Simulation summary

(10-10) α-quartz SiO2 bearing 7.6 vicinal OH groups per nm², etch step (*O)2SiF2 + HF(g) + HF(g) → (*O)SiF3 + *OH + HF(g) (HF breaking the Si-O back bond, with a second HF as the proton's relay; once the site has reacted with 1 HF), periodic slab with a lateral area of 1.31 nm² | transition-state theory on rev-vdW-DF2//r2SCAN+rVV10 (remark: r2SCAN+rVV10 missed its lab check on barriers; a higher saddle may lie on the way) | log10 of the rate constant of crossing the barrier in s⁻¹ (from the adsorbed state, 25 °C) -17.5 | log10 of the rate constant of crossing the barrier in s⁻¹ (from the adsorbed state, 250 °C) -5.4 | log10 of the rate constant of crossing the barrier in s⁻¹ (from the adsorbed state, 600 °C) 1.0